Calculated properties

1. trigonal ZrSeS (space group P3m1), carriers: electrons: HSE06 with spin-orbit coupling where it matters, at 300 K conduction-band DOS effective mass from HSE06 2.06 m_0